rev-vdW-DF2 run on CHCCH on the (100) surface of iridium finished: d_min(C–Ir), adsorbate C to surface Ir = 2.09 Å, carbon–hydrogen bond length in the adsorbate = 1.09 Å, maximum C–C bond distance in the adsorbate = 1.41 Å